DFT results

FeO6Sr2W (space group Fm-3m), alternating spin-up and spin-down (001) planes by hybrid DFT (HSE06) → calculated electronic band gap 0.00 eV
C4Hf5O (space group Immm) by GAM → E_f -0.72 eV atom⁻¹